[PET-OMat-S (machine-learned potential)] TaVCo3Cu (R3m): minimum optical phonon frequency ω_min at the Γ point (imaginary modes negative) = -34.71 cm-1